Calculated properties

We ran DFT-r2SCAN on the (010) surface plane of In4Cd7Ag4LiSe15I [P1] and found that its surface energy is 0.35 J/m². When Sc6Ba2Te9 [P-62m] is calculated with DFT-r2SCAN, the surface energy of the lowest termination of the easiest face is 0.41 J/m². When In3SbS2 [Pmn21] is calculated with r2SCAN+rVV10, the energy of formation is -0.44 eV per atom. We ran DFT-r2SCAN on Ga2Co4Sc9Si [P4/mmm] and found that its density is 4.72 g/cm³, its energy above competing phases is 70 meV/atom, its cohesive energy is 4.52 eV/atom and its states at Fermi level is 0.47 per eV per atom. We ran DFT-r2SCAN on the (010) surface plane of Ta2Ba2O7 [Cmcm] and found that its semilocal ionisation energy is 7.38 eV and its semilocal electron affinity is 3.87 eV. We ran DFT-r2SCAN on Cu2As [P4/nmm] and found that its density is 8.02 g/cm³, its energy above competing phases is 10 meV/atom, its cohesive energy is 3.54 eV/atom and its states at Fermi level is 0.32 per eV per atom. When MgLi5NaTe4 [Pmmn] is calculated with r2SCAN, over all directions, the mean electron mass is 0.40 electron masses. When BiVO4 [P3221] is calculated with DFT-r2SCAN, the computed least direct gap is 2.92 eV. When the (001) surface plane of Pt5Ni2Co2 [I4/mmm] is calculated with DFT-r2SCAN (remark: on (001), next to Pt), the barrier to splitting gaseous H2O in r2SCAN is 0.93 eV, the barrier to splitting adsorbed H2O in r2SCAN is 1.21 eV, the transition-state energy for splitting H2O in r2SCAN is 0.93 eV and the energy of H2O's fragments side by side in r2SCAN is 0.42 eV. We ran r2SCAN+rVV10 on ordered MgTe0.75Se0.25 [P-4m2] and found that its energy of formation is -1.12 eV per atom. We ran r2SCAN+U, scaled to measurement on AlSr3O4F [I4/mcm] and found that its energy of Mn²⁺'s emission from r2SCAN+U is 1.85 eV. When HfZr4Ge3 [I4/mcm] is calculated with DFT-PBEsol, the net moment is 0.00 μB per atom.